Computed values

Within PBEsol, tantalum titanium nitride (TaTiN2) (space group Imm2, orthorhombic) (+2% (010) biaxial strain) is found to have a near-Fermi-level density of states (DOS, window half-width ≈ 0.2 eV) of 0.709 states/eV per atom, an average band velocity magnitude at EF of 2.368 10⁵ m/s, an elastic strain energy of 17.95 meV atom⁻¹ and an average in-plane normal stress (+ tensile, − compressive) of 13.59 GPa.

Mg2Zn2S3Se (space group P3m1, trigonal) (with the lattice vectors of Cd2Zn2S3Se) was studied in r2SCAN, where its theoretical band gap equals 2.4 eV.

Within LDA, Na9Sn4 intermetallic (space group Cmcm, orthorhombic) is found to have a near-Fermi-level density of states (DOS, window half-width ≈ 0.4 eV) of 0.268 states/eV per atom.

Zr2Si4C3Ge3 (space group P3m1) was studied in PET-OMAD-S (machine-learned potential), where its bulk modulus B equals 106 GPa.

Within PBE, molybdenum chromium boride (MoCrB4) (space group P6/mmm, hexagonal) (ε_[1-100] = +1.5%, uniaxial) is found to have a total magnetic moment per atom of 0.0 μB per atom.

A sheet of AlN was studied in HSE06@PBE, where its theoretical smallest valence-to-conduction band gap at the same k-point equals 4.875 eV.

Within r²SCAN+rVV10, Sc6BN7 (space group C2/m) is found to have a theoretical smallest valence-to-conduction band gap at the same k-point of 1.112 eV.

Within PBEsol, Al2Ga2PAs3 (space group R3m, rhombohedral) is found to have an atomic volume of 22 Å³/atom.